DFT results

Calculations on NiAg [P-6m2, #187] with PET-OMat-S (machine-learned potential) yield an elastic constant C44 of 38.82 GPa.
Calculations on TaTiRu3Co3 [P4mm, #99] with PET-OMat-S (machine-learned potential) yield an elastic constant C44 of 135.6 GPa, a Poisson's ratio (Hill average) of 0.316, a longitudinal speed of sound in a polycrystal of 5.570 km/s, a transverse speed of sound in a polycrystal of 2.891 km/s and an elastic Debye temperature of 407.7 K.
With SevenNet-0 (machine-learned potential), we obtain for HgCu7S6Te2 [P3m1] an elastic constant C44 of 9.70 GPa, a Poisson's ratio (Hill average) of 0.439, a longitudinal speed of sound in a polycrystal of 3.883 km/s, a transverse speed of sound in a polycrystal of 1.280 km/s and an elastic Debye temperature of 159.0 K.
Calculations on ordered Sn0.25Si0.75 [P-4m2, #115] (using the GeSi3 cell parameters) with PBEsol yield an elastic constant C44 of 47.05 GPa.
Calculations on In5Sb3Bi2 [R3m, #160] with PET-OMat-S (machine-learned potential) yield an elastic constant C44 of 11.28 GPa.
With MACE-MPA-0 (machine-learned potential), we obtain for MgHgS2 [R3m] an elastic constant C44 of 14.03 GPa, a Poisson's ratio (Hill average) of 0.357, a longitudinal speed of sound in a polycrystal of 3.971 km/s, a transverse speed of sound in a polycrystal of 1.874 km/s and an elastic Debye temperature of 214.3 K.
With LDA, we obtain for ordered Ga0.5Al0.5Bi [P-4m2, #115] (remark: doubtful) an elastic constant C44 of 24.35 GPa, a Poisson's ratio (Hill average) of 0.309, a longitudinal speed of sound in a polycrystal of 3.261 km/s, a transverse speed of sound in a polycrystal of 1.714 km/s and an elastic Debye temperature of 180.7 K.
Calculations on InAl2Sb2As [P3m1] with SevenNet-l3i5 (machine-learned potential) yield an elastic constant C44 of 16.13 GPa.